DFT results

Task: estimate the r²SCAN+rVV10 result for a perovskite BaZrO₃ supercell of 8 formula units with 1 Ba removed and 2 H added interstitially (most stable configuration found, relaxed to zero stress, Pmm2, apc ≤ bpc ≤ cpc) (remark: this method missed its lab check).
Answer: soft-mode frequency along a 122 cm-1, soft-mode frequency along b 208 cm-1, soft-mode frequency along c 104 cm-1, soft-mode share of the ionic permittivity along a 0.10, soft-mode share of the ionic permittivity along b 0.25 and soft-mode share of the ionic permittivity along c 0.11

Task: estimate the r²SCAN+rVV10 result for rutile TiO₂:B (3 B_Ti + 1 B_i per 16 f.u.) (space group P1, lowest-energy configuration sampled, fully relaxed at zero pressure, a ≤ b in the parent rutile frame) (remark: this method missed its lab check; the rutile cell can't hold a distortion that may lower it; the cell is polar, so this may be a frozen ferroelectric's response; undoped rutile TiO2 comes out much too soft).
Answer: soft-mode frequency along a 69 cm-1, soft-mode frequency along b 69 cm-1, soft-mode frequency along c 187 cm-1, soft-mode share of the ionic permittivity along a 0.37, soft-mode share of the ionic permittivity along b 0.40 and soft-mode share of the ionic permittivity along c 0.07

Q: What does PBEsol give for Bi-substituted CaTiO₃ perovskite (2 Bi replacing Ca, 1 Ca vacancy, 8-f.u. cell) (Pm-symmetry configuration, lowest in energy of those found, stress σ = 0, pseudocubic directions with c ≥ b ≥ a) (remark: the same calculation in r2SCAN+rVV10 missed its lab check; the perovskite cell's tilts and polarity may come from its cation order; the cell is polar, so this may be a frozen ferroelectric's response)?
A: The soft-mode frequency along a is 72 cm-1, the soft-mode frequency along b is 68 cm-1, the soft-mode frequency along c is 68 cm-1, the soft-mode share of the ionic permittivity along a is 0.28, the soft-mode share of the ionic permittivity along b is 0.48 and the soft-mode share of the ionic permittivity along c is 0.17.

Q: What does PBEsol give for SrZrO₃ (perovskite, 8 f.u. cell, 6 Sn in place of Zr) (one stress-free SQS supercell, P21/m symmetry, apc ≤ bpc ≤ cpc) (remark: the same calculation in r2SCAN+rVV10 missed its lab check)?
A: The soft-mode frequency along a is 146 cm-1, the soft-mode frequency along b is 117 cm-1, the soft-mode frequency along c is 146 cm-1, the soft-mode share of the ionic permittivity along a is 0.17, the soft-mode share of the ionic permittivity along b is 0.12 and the soft-mode share of the ionic permittivity along c is 0.11.

Q: What does PBEsol give for K/Nb co-doped perovskite BaTiO₃ (2 K_Ba + 2 Nb_Ti per 8 f.u.) (unstressed Cm phase, single quasi-random configuration, pseudocubic frame with a ≤ b ≤ c) (remark: the same calculation in r2SCAN+rVV10 missed its lab check; the cell is polar, so this may be a frozen ferroelectric's response)?
A: The soft-mode frequency along a is 96 cm-1, the soft-mode frequency along b is 96 cm-1, the soft-mode frequency along c is 121 cm-1, the soft-mode share of the ionic permittivity along a is 0.19, the soft-mode share of the ionic permittivity along b is 0.19 and the soft-mode share of the ionic permittivity along c is 0.11.

Task: estimate the PBEsol result for a (111)-stacked superlattice of perovskite-structured CaTiO₃ and CaHfO₃ (1/1 cation-layer stacking, stress-free, P21/c symmetry, apc ≤ bpc ≤ cpc) (remark: the same calculation in r2SCAN+rVV10 missed its lab check).
Answer: soft-mode frequency along a 136 cm-1, soft-mode frequency along b 178 cm-1, soft-mode frequency along c 178 cm-1, soft-mode share of the ionic permittivity along a 0.13, soft-mode share of the ionic permittivity along b 0.20 and soft-mode share of the ionic permittivity along c 0.20

Task: estimate the LDA result for a coherent periodic TiO₂/HfO₂ multilayer in the anatase structure with (001)-oriented layers (5/1 stacking of cation planes, stress-free, space group C2221, ideal anatase axes with a ≤ b) (remark: the same calculation in r2SCAN+rVV10 missed its lab check; functionals disagree on whether it's polar).
Answer: soft-mode frequency along a 73 cm-1, soft-mode frequency along b 73 cm-1, soft-mode frequency along c 355 cm-1, soft-mode share of the ionic permittivity along a 0.17, soft-mode share of the ionic permittivity along b 0.17 and soft-mode share of the ionic permittivity along c 0.42

Q: What does LDA give for anatase TiO2 with 1 Be for Ti and 1 W for Ti in 16 formula units (lowest arrangement found, stress-free, space group P1, the ideal anatase cell's axes a ≤ b) (remark: the same calculation in r2SCAN+rVV10 missed its lab check; the cell is polar, so this may be a frozen ferroelectric's response)?
A: The soft-mode frequency along a is 225 cm-1, the soft-mode frequency along b is 247 cm-1, the soft-mode frequency along c is 328 cm-1, the soft-mode share of the ionic permittivity along a is 0.13, the soft-mode share of the ionic permittivity along b is 0.12 and the soft-mode share of the ionic permittivity along c is 0.20.

Q: What does r²SCAN+rVV10 give for (Pb, H) co-doped anatase TiO₂ (1 Pb_Ti + 2 H_i in 16 f.u.) (lowest-energy configuration found, zero stress, space group C2, axes of the ideal anatase cell with a ≤ b) (remark: this method missed its lab check)?
A: The soft-mode frequency along a is 268 cm-1, the soft-mode frequency along b is 268 cm-1, the soft-mode frequency along c is 359 cm-1, the soft-mode share of the ionic permittivity along a is 0.10, the soft-mode share of the ionic permittivity along b is 0.10 and the soft-mode share of the ionic permittivity along c is 0.14.

Task: estimate the r²SCAN+rVV10 result for a perovskite CaTiO₃ supercell of 8 formula units with 2 Ti replaced by Er and 1 O removed (stress-free P1 cell, most stable ordering found, pseudocubic frame with a ≤ b ≤ c) (remark: this method missed its lab check; the cell is polar, so this may be a frozen ferroelectric's response).
Answer: soft-mode frequency along a 84 cm-1, soft-mode frequency along b 100 cm-1, soft-mode frequency along c 216 cm-1, soft-mode share of the ionic permittivity along a 0.08, soft-mode share of the ionic permittivity along b 0.06 and soft-mode share of the ionic permittivity along c 0.06

Task: estimate the r²SCAN+rVV10 result for KNbO₃ with the perovskite structure ((111)-oriented film, biaxial strain 0%, space group Cm (No. 8), pc axes with a ≤ b ≤ c) (remark: this method missed its lab check; functionals give different space groups; the cell is polar, so this may be a frozen ferroelectric's response; r2SCAN+rVV10 missed a lab check of how strain shifts anatase's soft mode).
Answer: soft-mode frequency along a 201 cm-1, soft-mode frequency along b 216 cm-1, soft-mode frequency along c 216 cm-1, soft-mode share of the ionic permittivity along a 0.77, soft-mode share of the ionic permittivity along b 0.54 and soft-mode share of the ionic permittivity along c 0.54

Task: estimate the PBEsol result for perovskite-type BaTiO₃ in which strontium replaces 1 of the barium atoms and hafnium replaces 1 of the titanium atoms in 8 formula units (one stress-free SQS supercell, R3m symmetry, apc ≤ bpc ≤ cpc) (remark: the same calculation in r2SCAN+rVV10 missed its lab check; the cell is polar, so this may be a frozen ferroelectric's response).
Answer: soft-mode frequency along a 158 cm-1, soft-mode frequency along b 158 cm-1, soft-mode frequency along c 158 cm-1, soft-mode share of the ionic permittivity along a 0.22, soft-mode share of the ionic permittivity along b 0.22 and soft-mode share of the ionic permittivity along c 0.22

Task: estimate the PBEsol result for perovskite-type BaTiO₃ in which calcium replaces 2 of the barium atoms and zirconium replaces 2 of the titanium atoms in 8 formula units (unstressed Cm phase, single quasi-random configuration, pseudocubic frame with a ≤ b ≤ c) (remark: the same calculation in r2SCAN+rVV10 missed its lab check; the cell is polar, so this may be a frozen ferroelectric's response; its symmetry isn't settled).
Answer: soft-mode frequency along a 137 cm-1, soft-mode frequency along b 137 cm-1, soft-mode frequency along c 144 cm-1, soft-mode share of the ionic permittivity along a 0.12, soft-mode share of the ionic permittivity along b 0.12 and soft-mode share of the ionic permittivity along c 0.13

Task: estimate the r²SCAN+rVV10 result for Ruddlesden-Popper-type Sr₄Ti₃O₁₀ ((001) film clamped to the lattice of LaNiO3, space group Cmce, the ideal Ruddlesden-Popper cell's axes a ≤ b) (remark: this method missed its lab check; the Ruddlesden-Popper cell can't hold tilts that may lower it; r2SCAN+rVV10 missed a lab check of how strain shifts anatase's soft mode).
Answer: soft-mode frequency along a 137 cm-1, soft-mode frequency along b 137 cm-1, soft-mode frequency along c 154 cm-1, soft-mode share of the ionic permittivity along a 0.11, soft-mode share of the ionic permittivity along b 0.11 and soft-mode share of the ionic permittivity along c 0.12

Q: What does r²SCAN+rVV10 give for rutile TiO₂ with 1 Ti replaced by Dy and 1 interstitial hydrogen in a supercell of 16 formula units (space group P1, lowest-energy configuration sampled, fully relaxed at zero pressure, a ≤ b in the parent rutile frame) (remark: this method missed its lab check; the rutile cell can't hold a distortion that may lower it; the cell is polar, so this may be a frozen ferroelectric's response; undoped rutile TiO2 comes out much too soft)?
A: The soft-mode frequency along a is 35 cm-1, the soft-mode frequency along b is 50 cm-1, the soft-mode frequency along c is 79 cm-1, the soft-mode share of the ionic permittivity along a is 0.17, the soft-mode share of the ionic permittivity along b is 0.37 and the soft-mode share of the ionic permittivity along c is 0.25.

Task: estimate the PBEsol result for SrZrO₃ (perovskite, 8 f.u.) with 1 Al-for-Zr and 1 Nb-for-Zr substitutions (most favorable arrangement found, cell and ions relaxed, space group P1̄, referred to pseudo-cubic axes a ≤ b ≤ c) (remark: the same calculation in r2SCAN+rVV10 missed its lab check).
Answer: soft-mode frequency along a 58 cm-1, soft-mode frequency along b 58 cm-1, soft-mode frequency along c 58 cm-1, soft-mode share of the ionic permittivity along a 0.26, soft-mode share of the ionic permittivity along b 0.45 and soft-mode share of the ionic permittivity along c 0.31

Task: estimate the LDA result for SrHfO₃ (perovskite, 8 f.u. cell, 1 Cd in place of Sr) (P4̄m2, stress-free, axes apc ≤ bpc ≤ cpc) (remark: the same calculation in r2SCAN+rVV10 missed its lab check).
Answer: soft-mode frequency along a 36 cm-1, soft-mode frequency along b 36 cm-1, soft-mode frequency along c 39 cm-1, soft-mode share of the ionic permittivity along a 0.28, soft-mode share of the ionic permittivity along b 0.28 and soft-mode share of the ionic permittivity along c 0.63

Task: estimate the r²SCAN+rVV10 result for anatase TiO2 with 3 Sb for Ti and 1 Li for Ti in 16 formula units (lowest arrangement found, stress-free, space group C2, the ideal anatase cell's axes a ≤ b) (remark: this method missed its lab check).
Answer: soft-mode frequency along a 272 cm-1, soft-mode frequency along b 272 cm-1, soft-mode frequency along c 333 cm-1, soft-mode share of the ionic permittivity along a 0.14, soft-mode share of the ionic permittivity along b 0.14 and soft-mode share of the ionic permittivity along c 0.19

Q: What does r²SCAN+rVV10 give for BaZrO₃ (perovskite, 8 f.u.) with 1 In-for-Zr and 1 Ta-for-Zr substitutions (most favorable arrangement found, cell and ions relaxed, space group P1̄, referred to pseudo-cubic axes a ≤ b ≤ c) (remark: this method missed its lab check; its symmetry isn't settled)?
A: The soft-mode frequency along a is 102 cm-1, the soft-mode frequency along b is 111 cm-1, the soft-mode frequency along c is 107 cm-1, the soft-mode share of the ionic permittivity along a is 0.10, the soft-mode share of the ionic permittivity along b is 0.32 and the soft-mode share of the ionic permittivity along c is 0.18.

Task: estimate the PBEsol result for perovskite CaTiO3 with 4 Bi for Ca and 4 Sc for Ti in 8 formula units (one quasi-random cell, stress-free, space group Cc, pseudocubic axes a ≤ b ≤ c) (remark: the same calculation in r2SCAN+rVV10 missed its lab check; the perovskite cell's tilts and polarity may come from its cation order; the cell is polar, so this may be a frozen ferroelectric's response).
Answer: soft-mode frequency along a 165 cm-1, soft-mode frequency along b 165 cm-1, soft-mode frequency along c 50 cm-1, soft-mode share of the ionic permittivity along a 0.09, soft-mode share of the ionic permittivity along b 0.09 and soft-mode share of the ionic permittivity along c 0.20

Task: estimate the r²SCAN+rVV10 result for Ruddlesden-Popper-type Sr₄Ti₃O₁₀ with 1 K and 1 Ta substituting for Sr and Ti, respectively, per 2 formula units (minimum-energy arrangement found, unstressed, space group C2, Ruddlesden-Popper parent axes a ≤ b) (remark: this method missed its lab check).
Answer: soft-mode frequency along a 133 cm-1, soft-mode frequency along b 133 cm-1, soft-mode frequency along c 240 cm-1, soft-mode share of the ionic permittivity along a 0.50, soft-mode share of the ionic permittivity along b 0.33 and soft-mode share of the ionic permittivity along c 0.12

Q: What does r²SCAN+rVV10 give for TiO₂ in the rutile structure with 4 Sb in place of Ti and 1 vacant Ti site for every 12 formula units (lowest arrangement found, stress-free, space group Pmm2, the ideal rutile cell's axes a ≤ b) (remark: this method missed its lab check; the rutile cell can't hold a distortion that may lower it; the cell is polar, so this may be a frozen ferroelectric's response; undoped rutile TiO2 comes out much too soft)?
A: The soft-mode frequency along a is 41 cm-1, the soft-mode frequency along b is 41 cm-1, the soft-mode frequency along c is 86 cm-1, the soft-mode share of the ionic permittivity along a is 0.72, the soft-mode share of the ionic permittivity along b is 0.72 and the soft-mode share of the ionic permittivity along c is 0.71.

Q: What does LDA give for K/Nb co-doped perovskite BaTiO₃ (4 K_Ba + 4 Nb_Ti per 8 f.u.) (unstressed Cc phase, one quasi-random configuration, a ≤ b ≤ c in the pseudocubic frame) (remark: the same calculation in r2SCAN+rVV10 missed its lab check; the cell is polar, so this may be a frozen ferroelectric's response)?
A: The soft-mode frequency along a is 101 cm-1, the soft-mode frequency along b is 112 cm-1, the soft-mode frequency along c is 112 cm-1, the soft-mode share of the ionic permittivity along a is 0.36, the soft-mode share of the ionic permittivity along b is 0.13 and the soft-mode share of the ionic permittivity along c is 0.13.

Task: estimate the LDA result for anatase TiO₂:La,V (1 La and 1 V at Ti sites, 16-formula-unit cell) (lowest-energy configuration found, zero stress, space group P1, axes of the ideal anatase cell with a ≤ b) (remark: the same calculation in r2SCAN+rVV10 missed its lab check; the cell is polar, so this may be a frozen ferroelectric's response).
Answer: soft-mode frequency along a 62 cm-1, soft-mode frequency along b 275 cm-1, soft-mode frequency along c 319 cm-1, soft-mode share of the ionic permittivity along a 0.54, soft-mode share of the ionic permittivity along b 0.19 and soft-mode share of the ionic permittivity along c 0.15